Simulation summary

## wurtzite GaN with Fe on 8.33% of the cation sites, stress-free, one quasi-random Ga44Fe4N48 cell, single domain
PBEsol results
remark: not checked against measurements; the gap is narrow, which makes responses unsure
e33: 0.75 C/m2
e31: -0.42 C/m2
e15: -0.26 C/m2
effective e31 of a clamped film: -0.62 C/m2

## wurtzite AlN with Sc on 25% of the cation sites, (0001) film at -1% biaxial strain, one quasi-random Al36Sc12N48 cell, single domain
r2SCAN results
remark: not checked against measurements
e33: 1.88 C/m2
e31: -0.72 C/m2
e15: -0.32 C/m2
effective e31 of a clamped film: -1.60 C/m2

## polar o-ZrO2 with 6.25% of the cations replaced by Al and 1.56% of the O sites left vacant as compensation, biaxially strained (+2%) (001) film, one Zr30Al2O63 special quasi-random supercell, monodomain state, direction 1 the long axis and direction 3 the polar axis, with P measured from fluorite
r2SCAN+rVV10 results
remark: not checked against measurements; the polar phase is strongly distorted
e33: -1.63 C/m2
e31: -1.99 C/m2
e32: -1.74 C/m2
e15: -0.36 C/m2
e24: 0.92 C/m2

## polar o-phase of Hf0.5Zr0.5O2 (Pca2₁), biaxially strained (+1%) (011) film, one Hf16Zr16O64 special quasi-random supercell, monodomain state, direction 1 the long axis and direction 3 the polar axis, with P measured from fluorite
LDA results
remark: not checked against measurements
e33: -1.62 C/m2
e31: -1.58 C/m2
e32: -1.64 C/m2
e15: -0.27 C/m2
e24: 0.70 C/m2